Simulation summary

Calculations on Si4C3Ge in #121 (at 7.5 GPa) with HSE06 hybrid DFT yield a calculated smallest direct gap of 0.732 eV.
Calculations on La5In in #123 with DFT (PBEsol) yield an elastic constant C33 of 38.45 GPa, an elastic constant C44 of 29.61 GPa, a Poisson's ratio (Hill average) of 0.279, a longitudinal speed of sound in a polycrystal of 2.704 km/s, a transverse speed of sound in a polycrystal of 1.498 km/s and an elastic Debye temperature of 155.7 K.
With rev-vdW-DF2, we obtain for MgLaPt2Zn2 in #164 a density of states within about 0.2 eV of the Fermi level of 0.378 states/eV per atom.
With DFT (PBEsol), we obtain for GdVO4 in #125 (-3% [110] uniaxial strain, lateral dimensions fixed) a largest spin moment on one atom of 6.871 μB, an energy relative to the unstrained cell of 7.201 meV/atom and a uniaxial stress, positive in tension of -6.679 GPa.
With r2SCAN meta-GGA, we obtain for L12 Pt3In in Pm-3m (+3.6% uniaxial strain along [001], other dimensions held) a lowest optical phonon at the zone centre (negative if imaginary) of 83.32 cm⁻¹.
Calculations on RbNaZnO2 in C2/c with DFT (PBEsol) yield a hole mass (harmonic mean over directions) of 1.431 m_e, a shear modulus (Hill average) of 14.92 GPa, a Young's modulus (Hill average) of 41.15 GPa, a Poisson's ratio (Hill average) of 0.380 and a longitudinal speed of sound in a polycrystal of 4.187 km/s.
With SevenNet-l3i5 (machine-learned potential), we obtain for C40 CrSi2 in P6222 a lowest optical phonon at the zone centre (negative if imaginary) of 121.2 cm⁻¹.
With WC, we obtain for SrPbF6 in #148 a mean electron mass of 0.67 electron masses.
With vdW-DF3-opt1, we obtain for TaO in #166 (at 16 GPa) a lowest optical phonon at the zone centre (negative if imaginary) of 242.8 cm⁻¹.
When unstrained CeO2 (Fm-3m) is measured, the static permittivity is 26 (bulk). With r2SCAN meta-GGA, we obtain for ceria (CeO2) ((110)-plane biaxial strain: -4.5%, cell clamped out of plane) a static permittivity of 21.5.
With PET-MAD-S 1.6 (machine-learned potential), we obtain for Mg2Cd3SSe4 in #44 a bulk modulus of 50 GPa.
When Pb2SiO4 (phase not stated) is measured, the formation enthalpy is -1363.1 kJ/mol, or -2.0182 eV/atom (298 K). With DFT (PBEsol), we obtain for Pb2SiO4 in #139 an energy of formation of -1.72 eV per atom.